| compound | symmetry | theory | formation energy [eV atom⁻¹] |
|---|---|---|---|
| Sc2Co3Si5 | C2/c | DFT-r2SCAN | -0.68 |